Ca3Al2As4 (space group C2/c, No. 15) by r2SCAN+rVV10 → Pekar factor 1/ε∞ − 1/ε_0 for hot-carrier cooling 0.0578